Computed values

At the ωB97M(2)//PBE0-D3(BJ) level, the gas-phase reaction cyclo[C(CH2CH3)CH2CH2CH2CH2CH] → cyclo[C(CH2CH3)CHCH2CH2CHCH] + H2 (remark: the same calculation in ωB97M-V missed its lab check on main-group barriers) shows an activation enthalpy at 298 K (one step) of 264.0 kJ mol⁻¹.